DFT results

Within DFT (PBE), Au4UBa (space group P6/mmm) is found to have a magnetization M of 0.0 μ_B/atom.
Within DFT (r2SCAN), LiMgAs (space group F-43m) is found to have a magnetization M of 0.0 μ_B/atom.